First-principles data

* Mn2Ge [P63/mmc]: HSE12 (remark: doubtful; without LO-TO splitting) highest zone-center phonon 214 cm-1
* Ag2CuIn [I4/mmm]: r2SCAN (remark: without LO-TO splitting) highest zone-center phonon 164 cm-1